Formula; Space group; Method; Remark; v_t (polycrystal) [km/s]; Debye temperature Θ_D from the average sound velocity [K]
monoclinic PtSi; C2/m; PBEsol; -; 1.534; 206.1
orthorhombic K2Au2Se3S; Amm2; SevenNet-0 (machine-learned potential); -; 1.031; 113.0
orthorhombic CsRb4ICl4; Imm2; PET-OMAD-S (machine-learned potential); -; 1.460; 143.0
orthorhombic InAlB2P4; Pmm2; PBEsol; -; 4.249; 550.7
orthorhombic Ti3Ru; Immm; PBEsol; -; 3.417; 457.8
Co2FeZn; P4/mmm; HSE06; doubtful: it relaxed to a cell whose proportions differ from the given one's by over 8%; 2.673; 383.9
cubic FeGa2; Fm-3m; PBEsol; "not the ground state; doubtful"; 2.420; 330.6
cubic MnZn3O4; P-43m; rigid-ion Morse (force field); -; 2.415; 353.5